DFT results

r2SCAN meta-GGA predicts that LaIrGeSi2 (space group I4mm) has a formation energy from the elements of -0.9 eV/atom. r2SCAN meta-GGA gives Sc3TiSb4 (space group Cmmm) a formation energy from the elements of -0.9 eV/atom. r²SCAN+rVV10 predicts that Sr2ScInTe5 (space group Cmc21) has a formation energy from the elements of -1.4 eV/atom. r2SCAN meta-GGA gives Nb2Mn3Al (space group P63/mmc) a formation energy from the elements of -0.2 eV/atom.